First-principles data

| compound | symmetry | case | observed | theory | remark | calculated E_gap [eV] |
|---|---|---|---|---|---|---|
| AlGaO2 | R-3m | - | - | rSCAN | - | 0.0 |
| CdTe | P63/mmc | - | CdTe (phase not stated): band gap = 1.44 eV (298 K, one of two polymorphs) | HSE06 | - | 0.0 |
| Ca2SiGeO6 | R-3m | 2/2 SL | - | HSE06 | - | 4.0 |
| Cr2CN | C2/m | 2/2 SL | - | r2SCAN | - | 0.0 |
| InSeS | C2/m | - | - | HSE06 | - | 1.3 |
| V3Ti | P4/nmm | - | - | HISS | doubtful: it relaxed to a cell whose proportions differ from the given one's by over 8% | 0.0 |
| Cu2AuNiPt2Fe2 | P-4m2 | 1/1 SL | - | PBEsol+DMFT | - | 0.0 |
| MoGd2O2 | I4/mmm | - | - | HSE06 | - | 0.0 |
| AgKCsF5 | Pmmm | 1/1 SL | - | r2SCAN | - | 0.0 |
| InZr2Mg | P4/mmm | - | - | HISS | - | 0.0 |
| LuScH2Br4 | P-6m2 | 1 + 1 superlattice | - | HSE06+D3(BJ) | - | 3.8 |
| Nb2Te2Se | C2/m | - | - | r2SCAN | - | 0.0 |